{"compound": "ZnTe, doped with 10^19.7 cm⁻³ Ag, grown at 1000 °C with anion share 0.9 and 10^0 bar of hydrogen, annealed at 700 °C", "method": "VASP (PBEsol with hybrid band edges)", "log10 of the free hole concentration p in cm⁻³": 18.92, "log10 of the compensating charge density in e/cm³": 18.91, "thermodynamic supersaturation [eV]": -0.111}
{"compound": "4H-SiC, doped with 10^18 cm⁻³ Al, grown at 1900 °C with anion share 0.8", "method": "VASP (PBEsol with hybrid band edges)", "log10 of the free hole concentration p in cm⁻³": 15.88, "acceptor ionization energy E_A [eV]": 0.354, "log10 of the compensating charge density in e/cm³": 14.26, "log10 dopant solubility [cm^-3]": 19.93, "thermodynamic supersaturation [eV]": -1.39}
{"compound": "zinc-doped GaAs with a dopant concentration of 10^19.3 cm⁻³, annealed at 550 °C after growth at 720 °C, an anion share of 0.9 and a hydrogen partial pressure of 10^−1 bar", "method": "VASP (PBEsol with hybrid band edges)", "log10 of the free hole concentration p in cm⁻³": 19.29, "acceptor ionization energy E_A [eV]": 0.0223, "log10 dopant solubility [cm^-3]": 19.91, "thermodynamic supersaturation [eV]": -0.251}
{"compound": "SnSe–SnS mixed crystal with 10% SnS and Na impurities at a density of 10^18.55 cm⁻³ (growth conditions: 400 °C, anion share 0.85)", "method": "Our DFT code (r2SCAN)", "log10 of the free hole concentration p in cm⁻³": 19.62, "log10 of the compensating charge density in e/cm³": 12.34}
{"compound": "InP with 20% AlP, doped with 10^18.3 cm⁻³ Mg, grown at 1000 °C with anion share 0.9 and 10^−1 bar of hydrogen, annealed at 550 °C", "method": "Our DFT code (r2SCAN)", "log10 of the free hole concentration p in cm⁻³": 18.17, "acceptor ionization energy E_A [eV]": 0.0446, "log10 of the compensating charge density in e/cm³": 15.49, "log10 dopant solubility [cm^-3]": 18.82, "thermodynamic supersaturation [eV]": -0.195}
{"compound": "InP, doped with 10^16.8 cm⁻³ Zn, grown at 620 °C with anion share 0.8", "method": "HSE (33% exact exchange) defect energies in mass action", "log10 of the free hole concentration p in cm⁻³": 16.79, "log10 of the compensating charge density in e/cm³": 13}
{"compound": "ZnTe with Li impurities at 10^16.55 cm⁻³, grown at 900 °C under conditions corresponding to 1 on a scale from anion-poor (0) to anion-rich (1)", "method": "VASP (PBEsol with hybrid band edges)", "log10 of the free hole concentration p in cm⁻³": 17.61, "acceptor ionization energy E_A [eV]": 0.0447, "log10 dopant solubility [cm^-3]": 20.90, "thermodynamic supersaturation [eV]": -1.02}
{"compound": "magnesium-doped GaP with a dopant concentration of 10^18.4 cm⁻³, annealed at 550 °C after growth at 950 °C, an anion share of 0.5 and a hydrogen partial pressure of 10^−1 bar", "method": "VASP (PBEsol with hybrid band edges)", "log10 of the free hole concentration p in cm⁻³": 18.24, "acceptor ionization energy E_A [eV]": 0.0392, "thermodynamic supersaturation [eV]": 0.0953}
{"compound": "niobium-doped MoTe2 with a dopant concentration of 10^20.7 cm⁻³, annealed at 425 °C after growth at 800 °C, an anion share of 0.3 and a hydrogen partial pressure of 10^0 bar", "method": "Our DFT code (r2SCAN)", "log10 of the free hole concentration p in cm⁻³": 20.70, "acceptor ionization energy E_A [eV]": 0.0649, "log10 dopant solubility [cm^-3]": 21.10, "thermodynamic supersaturation [eV]": -0.180}
{"compound": "ZnSe with Li impurities at 10^17.7 cm⁻³, grown at 850 °C under conditions corresponding to 1 on a scale from anion-poor (0) to anion-rich (1)", "method": "Our DFT code (r2SCAN)", "log10 of the free hole concentration p in cm⁻³": 17.75, "log10 of the compensating charge density in e/cm³": 14.38, "thermodynamic supersaturation [eV]": -0.973}
{"compound": "diamond (C) synthesized at 1700 °C with boron doping at a level of 10^18.5 cm⁻³", "method": "VASP (PBEsol with hybrid band edges)", "log10 of the free hole concentration p in cm⁻³": 16.11, "log10 dopant solubility [cm^-3]": 19.76, "thermodynamic supersaturation [eV]": -0.869}
{"compound": "MoS2, doped with 10^20.5 cm⁻³ Nb, grown at 800 °C with anion share 1 and 10^−1.5 bar of hydrogen, annealed at 475 °C", "method": "VASP (PBEsol)", "remark": "hydrogen from H2 or its compound with the anion, whichever gives it the lower chemical potential", "log10 of the free hole concentration p in cm⁻³": 20.50, "acceptor ionization energy E_A [eV]": 0.0980, "log10 dopant solubility [cm^-3]": 20.70, "thermodynamic supersaturation [eV]": -0.127}
{"compound": "ZnTe with P impurities at 10^19.42 cm⁻³, grown at 1000 °C under conditions corresponding to 0.45 on a scale from anion-poor (0) to anion-rich (1)", "method": "Our DFT code (r2SCAN)", "log10 of the free hole concentration p in cm⁻³": 19.42, "log10 of the compensating charge density in e/cm³": 13.31, "thermodynamic supersaturation [eV]": -0.433}
{"compound": "gallium-doped silicon with a dopant concentration of 10^19.4 cm⁻³, grown at 1200 °C under a hydrogen partial pressure of 10^−3.5 bar", "method": "Our DFT code (r2SCAN)", "log10 of the free hole concentration p in cm⁻³": 19.40, "log10 dopant solubility [cm^-3]": 20.51, "thermodynamic supersaturation [eV]": -0.502}
{"compound": "SnSe with Na impurities at 10^16.3 cm⁻³, grown at 300 °C under conditions corresponding to 1 on a scale from anion-poor (0) to anion-rich (1)", "method": "VASP (PBEsol with hybrid band edges)", "log10 of the free hole concentration p in cm⁻³": 18.00, "acceptor ionization energy E_A [eV]": 0.00163, "thermodynamic supersaturation [eV]": -0.522}
{"compound": "zinc-doped GaSb with a dopant concentration of 10^19.38 cm⁻³, annealed at 450 °C after growth at 700 °C, an anion share of 0.58 and a hydrogen partial pressure of 10^−1 bar", "method": "VASP (PBEsol with hybrid band edges)", "log10 of the free hole concentration p in cm⁻³": 19.38, "log10 dopant solubility [cm^-3]": 20.36, "thermodynamic supersaturation [eV]": -0.493}